Computed values

ωB97M-V//r2SCAN+rVV10 predicts that the reaction In(OiPr)* + F* + iPrOH(g) → In(OiPr)2* + HF(g) at a top In atom (originally bonded to 6 F) on (01-12) facet of InF3 (lateral cell area of 1.17 nm²) (remark: not checked against measurements; a state may be metastable) has a reaction energy for uptake of the ligand of 0.21 eV.
LAK on r2SCAN geometries predicts that an O atom (bonded to 1 In and 2 Zn; 3.08 Å from the defect) at an O vacancy holding one H (charge +1; as H on metal; the missing O was bonded to 1 In and 3 Zn; nearest metals In at 1.8 Å, Zn at 2.1 Å, Zn at 2.3 Å, Zn at 3.1 Å and Zn at 3.3 Å) in amorphous In-Zn-O with In:Zn = 1:1 (remark: such values missed their lab check; a learned potential made the glass; includes a lasting rearrangement of the glass) has a ¹⁷O quadrupole coupling C_Q (eQV_zz/h) of 2.57 MHz.
r2SCAN+rVV10 gives magnesium and titanium co-doped AlN, hexagonal BN-like polymorph with planarity enforced, 8.33% and 8.33% of cation sites respectively (epitaxially strained to the (0001) plane of the wurtzite phase at -1% biaxial strain, single Al40Mg4Ti4N48 SQS) (remark: not checked against measurements) an a-axis lattice constant of 3.116 angstrom and a lattice constant c of 4.456 angstrom.
HSE06 ΔSCF predicts that an N atom (bonded to 1 N at 1.51 Å and 2 Si at 1.80 to 1.90 Å; 3.1 Å from the defect's centre; 2.2 Å into the amorphous Si3N4 from the interface at the N face (000-1) of Al0.25Ga0.75N) at an N dangling bond (backed by two Ga and one Al) (charge +1; 0.6 Å into the Al0.25Ga0.75N from the interface at the N face (000-1) of Al0.25Ga0.75N) in a stack of Si3N4 on polar-face Al0.25Ga0.75N (remark: atoms' shifts narrowly missed their lab check; one small model of the interface; the defect has rebonded away from its first site; includes this model's interface dipole) has a N 1s BE shift (reference: mean line position inside defect-free Al0.25Ga0.75N) of 2.15 eV.